DFT results

With transition-state theory on optB88-vdW//r2SCAN+rVV10, we obtain for the reaction Ru(tmm)(CO)3 → Ru(tmm)(CO)2* + CO (Ru(tmm)(CO)3 = tricarbonyl(trimethylenemethane)ruthenium) at a full inhibitor layer of ethanol (bound by EtOH + OH* → C2H5O* + H2O; 4.7 per nm²), less one molecule per cell, on amorphous Ta2O5 with 4.7 OH per nm² (1.27 nm² cell, gas at 10 Pa) (remark: not checked against measurements; a higher saddle may lie on the way; from a constrained structure, not a true saddle; one patch of a glass that a learned potential made; the constraint may raise the top; the slab has a lower form; with estimated vibrations) a base-10 logarithm of the per-site net rate in s⁻¹ at 150 °C, assuming no competing reactions of -32.9, a base-10 logarithm of the per-site net rate in s⁻¹ at 250 °C, assuming no competing reactions of -26.8 and a base-10 logarithm of the per-site net rate in s⁻¹ at 350 °C, assuming no competing reactions of -22.6.
Calculations on the etch step (*Si)2(*SiH)SiH + Cl2(g) → (*Si)(*SiH)SiHCl + *SiCl (Cl2 breaking the Si-Si back bond) on (2×1) Si(100) with H on every dimer atom, one each (surface unit cell of 1.18 nm²) with r2SCAN+rVV10 (remark: other bonds change too; the saddle covers only part of the step) yield a Si-Cl distance at the transition state (a bond that the reaction forms, shorter of two) of 2.21 Å, a Si-Cl distance at the transition state (a bond that the reaction forms, longer of two) of 5.58 Å, a Cl-Cl interatomic distance at the saddle point, a bond the reaction breaks of 2.75 angstrom, a Si-Si interatomic distance at the saddle point, a bond the reaction breaks of 2.37 angstrom and a lower limit of the imaginary vibrational frequency at the transition state of 20 1/cm.